crystal, case, theory, remark, result
"otherwise clean germanium(001)-2×1, strained by −1.5% in-plane", "reaction H* + H* → H2(g) (recombinative desorption) at neighbouring atoms of two dimers in one row (Ge-H and Ge-H), 2.48 nm² supercell", r²SCAN+rVV10, this method missed its lab check on barriers, energy barrier 1.48 eV; reverse activation energy from the adsorbed products 0.56 eV
"Si(111), with one H on each top Si atom", "etch step (*Si)SiH2(OH) + HF(g) + H2O(g) → *SiH + H2O(g) + SiH2F(OH)(g) (HF breaking the last Si-Si back bond, with H2O as the proton's relay), 1.15 nm² cell", RPBE//r²SCAN+rVV10, r2SCAN+rVV10 missed its lab check on barriers, "energy barrier from the adsorbed state 1.44 eV; relative energy of the transition state, with the separated reactants as zero 1.00 eV; reverse activation energy from the adsorbed products 2.25 eV"
α-cristobalite SiO2(101) with a surface NH2 density of 4.9 nm⁻², "reaction N-H* + SiH3(NiPr2) → N-SiH3* + HNiPr2 (first ligand exchange), cell area 1.63 nm²", rev-vdW-DF2//r²SCAN+rVV10, "r2SCAN+rVV10 missed its lab check on barriers; the surface is metastable, as it has a lower form", "reaction barrier with respect to the adsorbed initial state 1.23 eV; energy of the activated complex with the isolated reactants taken as zero 0.62 eV; reverse activation energy relative to the adsorbed products 1.14 eV; overall Ea (max. rise from any state to a later state, incl. desorption) 1.23 eV"
Cu2O(100) with 5.6×10¹⁴ cm⁻² bridging OH (copper native oxide model), "reaction Mo(cht)(CO)3 → Mo(cht)(CO)2* + CO (Mo(cht)(CO)3 = tricarbonyl(cycloheptatriene)molybdenum), surface cell area 1.43 nm²", optB88-vdW//r²SCAN+rVV10, r2SCAN+rVV10 missed its lab check on barriers, "reaction barrier from the adsorbed state 1.47 eV; transition-state level, with the zero of energy at the separated reactants 0.48 eV"
a-Al2O3 with an OH site density of 7.2 sites/nm², "reaction O-H* + SiHCl3 → O-SiCl3* + H2, surface cell area 1.11 nm²", ωB97M-V//r²SCAN+rVV10, r2SCAN+rVV10 missed its lab check on barriers; a higher saddle may lie on the way; includes a surface proton's move; one patch of a glass that a learned potential made; other bonds change too; the slab has a lower form, reaction barrier from the adsorbed state 0.89 eV
a-HfO2 with an OH site density of 6.7 sites/nm², "reaction O-H* + Ru(dmpd)2 → O-Ru(dmpd)* + Hdmpd (Ru(dmpd)2 = bis(2,4-dimethylpentadienyl)ruthenium), surface cell area 1.19 nm²", optB88-vdW//r²SCAN+rVV10, "r2SCAN+rVV10 missed its lab check on barriers; an approximate top, which may be no true saddle; one patch of a glass that a learned potential made; the saddle may be that of another motion", "reaction barrier from the adsorbed state 1.33 eV; transition-state level, with the zero of energy at the separated reactants -0.25 eV"
amorphous Si3N4 surface terminated with 4.3 NH2 and 4.3 NH per nm², "etch step (*N)3Si(NH2) + HF(g) → (*N)3SiF + NH3(g) (HF replacing NH2), initial d(Si-N) = 1.73, 1.73, 1.79, 1.79 Å at the reacting Si, 1.73 Å bond broken, cell area 1.16 nm²", rev-vdW-DF2//r²SCAN+rVV10, "r2SCAN+rVV10 missed its lab check on barriers; its edge-sharing tetrahedra may be unusually reactive; one patch of a glass that a learned potential made; one site of one small amorphous model; the surface is metastable, as it has a lower form", activation energy Ea with respect to the adsorbed reactant state 1.03 eV; transition-state energy minus the sum of the isolated reactant energies 0.05 eV; reverse activation energy relative to the adsorbed products 1.52 eV
(111)-oriented bixbyite Y2O3 with a clean surface, "ligand transfer O* + Hacac → O-H* + acac*, which hands acac to a top Y atom (originally bonded to 5 O), 1.94 nm² supercell", r²SCAN+rVV10, not checked against measurements; a lower path may exist, "energy barrier from the adsorbed state 0.16 eV; relative energy of the transition state, with the separated reactants as zero -1.50 eV; reverse barrier 1.08 eV"
dimerized Si0.5Ge0.5(100)-(2×1) with all dimer atoms singly capped by hydrogen, "etch step (*GeH)(*Si)2SiH + HF(g) → (*GeH)(*Si)SiHF + *SiH (HF breaking the Si-Si back bond), reacting Si initially bonded to H (1.49 Å), Si (2.35 Å), Si (2.36 Å) and Ge (2.46 Å), breaking the 2.36 Å bond, cell area 1.22 nm²", HSE06-D3(BJ)//r²SCAN+rVV10, r2SCAN+rVV10 missed its lab check on barriers; one random arrangement of the alloy, activation energy Ea with respect to the adsorbed reactant state 1.77 eV; transition-state energy minus the sum of the isolated reactant energies 1.58 eV; reverse barrier 2.00 eV
clean TiN(100) surface, "reaction SiMe3Cl → C3H8ClSi* + H* (by C-H scission, with the H going to the surface's N; SiMe3Cl = chlorotrimethylsilane), surface cell area 1.16 nm²", optB88-vdW//r²SCAN+rVV10, r2SCAN+rVV10 missed its lab check on barriers; its electronic state is in doubt, "reaction barrier from the adsorbed state 1.15 eV; transition-state level, with the zero of energy at the separated reactants 0.44 eV"
Re(0001) with 1.0×10¹⁴ cm⁻² F adsorbed on the terrace, "etch step *ReF5 + *F → ReF6(g) (the Re is an adatom, and takes F from the terrace), 1.05 nm² supercell", RPBE//r²SCAN+rVV10, not checked against measurements; a higher saddle may lie on the way, reaction barrier 1.10 eV; reverse activation energy from the adsorbed products -0.02 eV
"hydroxylated monoclinic ZrO2(001), with 7.5 bridging OH per nm²", "reaction O-H* + ZrCp(NMe2)3 → O-Zr(C5H5)(NMe2)2* + HNMe2 (first ligand exchange), 1.07 nm² cell", RPBE//r²SCAN+rVV10, r2SCAN+rVV10 missed its lab check on barriers, energy barrier measured from the adsorbed state 0.18 eV; ΔE‡ measured from the infinitely separated reactants 2.31 eV; reverse activation energy from the adsorbed products 0.34 eV